DFT results

Formula  Space group  System  Theory  Remark  Result
IrAl2  P4/mmm  +3% biaxial strain in the (001) plane, other dimensions held  GGA-PBE  -  density of states within about 0.2 eV of the Fermi level 0.354 states/eV per atom; mean Fermi velocity 7.801 10⁵ m/s; energy relative to the unstrained cell 27.95 meV/atom; mean in-plane stress, positive in tension 8.247 GPa
C2NbSi  P3m1  -  GGA-PBE  -  density of states within about 0.2 eV of the Fermi level 0.382 states/eV per atom
Ge2TiV  Cmmm  in the HfTiGe2 lattice  GGA-PBEsol  -  density of states within about 0.2 eV of the Fermi level 0.917 states/eV per atom; mean Fermi velocity 2.539 10⁵ m/s
CoNi2Ru  C2/m  in the FeCoNi2 lattice  DFT-LDA  doubtful  density of states within about 0.2 eV of the Fermi level 1.478 states/eV per atom
In2NSb  P-4m2  -  SCAN  doubtful  density of states within about 0.2 eV of the Fermi level 0.388 states/eV per atom; mean Fermi velocity 5.405 10⁵ m/s
CPbSiSn  R3m  pressurized to 1.5 GPa  DFT-LDA  -  density of states within about 0.2 eV of the Fermi level 0.315 states/eV per atom
TiCoNi2Al4  Pm  -  rSCAN  -  density of states within about 0.2 eV of the Fermi level 0.517 states/eV per atom
S2Sn  P6_3/mmc  -  PBE+D3(BJ)  doubtful  density of states within about 0.2 eV of the Fermi level 0.138 states/eV per atom